Calculated properties

## CuAu-ordered copper aluminium diselenide
r²SCAN results
net moment: 0.00 μB/atom

## monoclinic Ag3F7Ni2 (space group Cm, monoclinic)
r2SCAN+U results
largest atomic moment: 1.73 μB
magnetisation: 0.00 T
lead of parallel spins over the best other order: -6 meV per magnetic atom

## PaUO4Cl2 (space group Cm)
r2SCAN+rVV10 results
shear modulus: 35 GPa
Young's modulus: 86 GPa

## LaCu4Zn2 (space group I4/mmm)
r²SCAN results
energy of formation: -0.20 eV/atom